Simulation summary

Q: What does r2SCAN give for orthorhombic VCr in Cmmm?
A: The shear elastic modulus is 53 GPa and the Young's modulus is 137 GPa.